Computed values

formula	space group	case	method	remark	result
BaRuPF	#129	(101) face, 11.2 Å slab	EV93	-	work function 3.10 eV
Sr2ScBiO6	R-3	(11-20) surface, 11.6 Å film	HSEsol	-	E_vac − E_CBM 4.10 eV
Ni3In	I4/mmm	-	PET-OMat-S (machine-learned potential)	-	lowest q = 0 optical phonon frequency ν_opt (minus sign if imaginary) 145.4 cm^-1
InGa2Al2P5	#8	(010) face, 5.9 Å slab	PBEsol	-	theoretical band gap 0.46 eV
Cs4Pb2Cl4IBr3	#38	-	BEEF-vdW	-	theoretical band gap 2.83 eV
ScPtAgIn	#216	-	TM	doubtful: it includes the strain energy of another functional's geometry	formation energy -0.65 eV atom⁻¹
V10Mn	C2/m	(001) surface, 14.6 Å film	HSE06	doubtful: it includes the strain energy of another functional's geometry	surface formation energy 2.85 J/m²
LiCl2	P-1	(100) surface, 17.5 Å film	SG4	-	ionization energy 6.83 eV
VCr3Ru4	#229	-	LDA	-	density of electronic states g(E) within roughly 0.4 eV on either side of the Fermi level 1.488 states/eV per atom; spin polarization P close to the Fermi level 39.03 %; maximum atom-resolved spin moment 1.626 Bohr magnetons
ordered AlP0.6As0.4	#5	(100) face, 13.2 Å slab	HSE06	-	ionization energy 5.48 eV
SnSiGe2	C222	neutral Sn-on-Ge antisite (site 1 of 2), 24-atom cell, from the pure elements	HSE06	doubtful: it includes the strain energy of another functional's geometry	E_f 0.34 eV
SrIn2SnO6	#146	Sb at the Sn position (SbSn), 1 of 4 replaced	PBEsol+D3(BJ)	doubtful: it includes the strain energy of another functional's geometry	energy of substitution 1.18 eV